SnSe(100) (Pnma) covered by Tc(0001) was studied in r2SCAN+rVV10, where its minimum atom–atom distance between film and substrate equals 2.51 Å and its dipole potential step across the interface equals 0.39 eV. C2/c Pd5B2(201) on R-3c TeO3(10-11) was studied in r2SCAN+rVV10, where its minimum atom–atom distance between film and substrate equals 1.27 Å and its dipole potential step across the interface equals -0.66 eV. PtS2(0001) covered by TaB2(0001) was studied in r2SCAN+rVV10, where its minimum atom–atom distance between film and substrate equals 2.43 Å and its dipole potential step across the interface equals -0.58 eV. Ca5P3O12F(0001) covered by Ta(111) was studied in r2SCAN+rVV10, where its minimum atom–atom distance between film and substrate equals 2.10 Å and its dipole potential step across the interface equals 1.65 eV. AlAs(111)A covered by Ir(111) was studied in r2SCAN+rVV10, where its minimum atom–atom distance between film and substrate equals 2.35 Å and its dipole potential step across the interface equals 0.26 eV. Within r2SCAN+rVV10, hexagonal GaN(11-20) covered by Sb(0001) is found to have a minimum atom–atom distance between film and substrate of 2.16 Å and a dipole potential step across the interface of -0.56 eV. CuInO2(01-12) covered by K(110) was studied in r2SCAN+rVV10, where its minimum atom–atom distance between film and substrate equals 2.54 Å and its dipole potential step across the interface equals -1.68 eV. Within r2SCAN+rVV10, Fm-3m Pt(100) on P4mm BaTiO3(100) is found to have a minimum atom–atom distance between film and substrate of 2.10 Å and a dipole potential step across the interface of 1.18 eV.